[r2SCAN] a-InGaZnO4 at a low density of 4.75 g/cm³, In atom (bonded to 5 O at 2.07 to 2.45 Å), defect-free, quenched sample 6 (remark: such values missed their lab check, which had only other elements; a learned potential made the glass): ¹¹⁵In nuclear quadrupole coupling constant (C_Q) = 336 MHz, quadrupole asymmetry parameter η = 0.38
[LAK on r2SCAN geometries] a-In–Ga–Zn–O with cation ratio In:Ga:Zn = 4:1:1, In atom (bonded to 5 O; 3.81 Å from the defect) at interstitial H (charge -1; as H on metal; nearest metals Zn at 1.7 Å, In at 2.1 Å, Ga at 2.2 Å, In at 3.2 Å and In at 3.7 Å) (remark: such values missed their lab check, which had only other elements; a learned potential made the glass; usually not the lowest form at this charge; includes a lasting rearrangement of the glass): ¹¹⁵In nuclear quadrupole coupling constant (C_Q) = -387 MHz
[HSE06 on r2SCAN geometries] a-In–Ga–Zn–O with cation ratio In:Ga:Zn = 4:2:3, In atom (bonded to 5 O; 2.26 Å from the defect) at an O vacancy holding two H (charge +2; as one H on metal and a hydroxyl; the missing O was bonded to 3 In; nearest metals In at 2.0 Å, In at 2.2 Å, In at 2.2 Å, Ga at 3.0 Å and Zn at 3.1 Å) (remark: such values missed their lab check, which had only other elements; a learned potential made the glass): ¹¹⁵In nuclear quadrupole coupling constant (C_Q) = 207 MHz
[LAK on r2SCAN geometries] a-In–Ga–Zn–O with cation ratio In:Ga:Zn = 2:1:1, In atom (bonded to 4 O; 3.84 Å from the defect) at an O vacancy (charge 0; the missing O was bonded to 3 In; nearest metals In at 1.7 Å, In at 1.9 Å, In at 2.3 Å, In at 3.1 Å and Ga at 3.3 Å) (remark: such values missed their lab check, which had only other elements; a learned potential made the glass): ¹¹⁵In nuclear quadrupole coupling constant (C_Q) = 160 MHz
[LAK on r2SCAN geometries] amorphous In2O3, In atom (bonded to 5 O; 3.00 Å from the defect) at interstitial H (charge -1; as a hydroxyl; nearest metals In at 2.9 Å, In at 2.9 Å, In at 2.9 Å, In at 3.0 Å and In at 3.0 Å) (remark: such values missed their lab check, which had only other elements; a learned potential made the glass; it may ionize in a larger cell; metals trap two of the electrons, and in HSE06 such forms are almost never as stable as charge +1; includes a lasting rearrangement of the glass): ¹¹⁵In nuclear quadrupole coupling constant (C_Q) = 201 MHz
[LAK on r2SCAN geometries] amorphous In-Ga-Zn oxide (In:Ga:Zn = 3:1:1), In atom (bonded to 5 O and 1 H; to 6 O without the defect; 1.98 Å from the defect) at an O vacancy holding one H (charge +1; as H on metal; the missing O was bonded to 3 In; nearest metals In at 2.0 Å, In at 2.1 Å, In at 2.2 Å, In at 3.2 Å and Ga at 3.6 Å) (remark: such values missed their lab check, which had only other elements; a learned potential made the glass): ¹¹⁵In nuclear quadrupole coupling constant (C_Q) = 162 MHz
[r2SCAN] amorphous indium-zinc oxide (1:1 In:Zn), In atom (bonded to 5 O; 3.63 Å from the defect) at an O vacancy holding one H (charge -1; as H on metal; the missing O was bonded to 4 In; nearest metals In at 1.9 Å, In at 2.1 Å, In at 2.3 Å, In at 2.6 Å and Zn at 3.1 Å) (remark: such values missed their lab check, which had only other elements; a learned potential made the glass; it may ionize in a larger cell; metals trap two of the electrons, and in HSE06 such forms are almost never as stable as charge +1): ¹¹⁵In nuclear quadrupole coupling constant (C_Q) = 190 MHz, quadrupole asymmetry parameter η = 0.53
[HSE06 on r2SCAN geometries] a-In–Ga–Zn–O with cation ratio In:Ga:Zn = 1:2:1, In atom (bonded to 5 O at 2.06 to 2.53 Å), defect-free, quenched sample 2 (remark: such values missed their lab check, which had only other elements; a learned potential made the glass): ¹¹⁵In nuclear quadrupole coupling constant (C_Q) = -224 MHz
[LAK on r2SCAN geometries] amorphous indium-zinc oxide (1:2 In:Zn), In atom (bonded to 6 O; 3.59 Å from the defect) at an O vacancy holding two H (charge +2; as one H on metal and a hydroxyl; the missing O was bonded to 2 In and 2 Zn; nearest metals Zn at 2.0 Å, In at 2.1 Å, In at 2.6 Å, Zn at 3.0 Å and Zn at 3.0 Å) (remark: such values missed their lab check, which had only other elements; a learned potential made the glass): ¹¹⁵In nuclear quadrupole coupling constant (C_Q) = 116 MHz
[r2SCAN] amorphous In-Ga oxide (In:Ga = 1:1), In atom (bonded to 6 O; 3.30 Å from the defect) at interstitial H (charge -1; as a hydroxyl; nearest metals Ga at 2.5 Å, In at 2.6 Å, In at 2.8 Å, In at 2.9 Å and In at 3.0 Å) (remark: such values missed their lab check, which had only other elements; a learned potential made the glass; metals trap two of the electrons, and in HSE06 such forms are almost never as stable as charge +1; includes a lasting rearrangement of the glass): ¹¹⁵In nuclear quadrupole coupling constant (C_Q) = -93 MHz, quadrupole asymmetry parameter η = 0.12
[LAK on r2SCAN geometries] a-In–Ga–Zn–O with cation ratio In:Ga:Zn = 3:1:2, In atom (bonded to 5 O; to 6 O without the defect; 2.20 Å from the defect) at an O vacancy (charge +2; the missing O was bonded to 3 In; nearest metals In at 2.1 Å, In at 2.2 Å, In at 2.6 Å, In at 2.7 Å and Zn at 3.6 Å) (remark: such values missed their lab check, which had only other elements; a learned potential made the glass): ¹¹⁵In nuclear quadrupole coupling constant (C_Q) = -322 MHz
[HSE06 on r2SCAN geometries] amorphous In-Ga-Zn oxide (In:Ga:Zn = 2:2:1), In atom (bonded to 6 O; 2.87 Å from the defect) at interstitial H (charge -1; as a hydroxyl; nearest metals Ga at 2.3 Å, In at 2.5 Å, In at 2.7 Å, In at 2.9 Å and Zn at 3.2 Å) (remark: such values missed their lab check, which had only other elements; a learned potential made the glass; metals trap two of the electrons, and in HSE06 such forms are almost never as stable as charge +1): ¹¹⁵In nuclear quadrupole coupling constant (C_Q) = 159 MHz
[LAK on r2SCAN geometries] amorphous indium-gallium oxide (3:1 In:Ga), In atom (bonded to 5 O at 2.05 to 2.24 Å) (the higher in coupling of 2 such), defect-free, quenched sample 3 (remark: such values missed their lab check, which had only other elements; a learned potential made the glass): ¹¹⁵In nuclear quadrupole coupling constant (C_Q) = 307 MHz